Computed values

1. Sr2Cr2O5 in Pmmm, spins ferromagnetic: DFT (PBEsol) (remark: doubtful) net magnetic moment 0.53 μB per atom
2. Mn2Pd4InSn in R-3m, spins alternating (0001) planes: vdW-DF-cx net magnetic moment 0.00 μB per atom
3. Ti2Co3Al in P4/mmm, -1.5% biaxial strain in the (001) plane: optB88-vdW+SOC net magnetic moment 0.27 μB per atom
4. KFeF6 in R-3, on the lattice of KOsF6: DFT (PBEsol) net magnetic moment 0.38 μB per atom
5. CoCuAuNi2 in P4mm: DFT (PBEsol) net magnetic moment 0.50 μB per atom
6. Fe3Ir2PdNi6 in Pmm2, -2.4% biaxial strain in the (001) plane: DFT (PBEsol) net magnetic moment 1.05 μB per atom
7. TaRuCoCu in Pmmm: HISS net magnetic moment 0.37 μB per atom
8. CaInNiO4 in P2_12_12_1: r2SCAN meta-GGA net magnetic moment 0.00 μB per atom
9. MoCo3 in P4/mmm: r2SCAN meta-GGA net magnetic moment 1.18 μB per atom
10. rocksalt ErP, +3.6% biaxial strain in the (110) plane: DFT (PBEsol) (remark: not the ground state) net magnetic moment 1.39 μB per atom
11. NaCl-type NpBi: DFT (PBEsol) net magnetic moment 1.99 μB per atom
12. alpha-Sr2VO4 in I4/mmm, -1.5% biaxial strain in the (100) plane, other dimensions held: HSE06 hybrid DFT net magnetic moment 0.14 μB per atom
13. Lu2TiNbO7 in Cm: r2SCAN meta-GGA net magnetic moment 0.09 μB per atom
14. MgInFeCl6 in P312: r2SCAN meta-GGA net magnetic moment 0.45 μB per atom
15. Pt4NiCu3 in P4/mmm: MVS net magnetic moment 0.22 μB per atom
16. TiCoPtZn in F-43m, on the lattice of TiCoNiZn: HSEsol net magnetic moment 0.25 μB per atom
17. MnPt4CoNi3 in Imm2, +1% biaxial strain in the (001) plane: DFT (PBEsol) net magnetic moment 0.89 μB per atom
18. MnAl2TiO6 in R3, -0.5% biaxial strain in the (0001) plane: r2SCAN meta-GGA (remark: not the ground state) net magnetic moment 0.50 μB per atom
19. Eu2Pt in Fm-3m: WC net magnetic moment 4.66 μB per atom
20. TiMnTe4 in C2/m, at 4 GPa: optB88-vdW net magnetic moment 0.53 μB per atom
21. Ba6Re2N6O in R-3, +1.6% biaxial strain in the (0001) plane: HSE06 hybrid DFT net magnetic moment 0.00 μB per atom
22. Mn2PtPdNi2 in P4/mmm, at 6 GPa: r2SCAN meta-GGA net magnetic moment 1.66 μB per atom
23. Hf3VS4Se4 in P-3m1: PBEsol+SOC net magnetic moment 0.09 μB per atom
24. Li4CrFe3O8 in P2/m, -0.8% biaxial strain in the (001) plane: DFT (PBEsol) net magnetic moment 0.38 μB per atom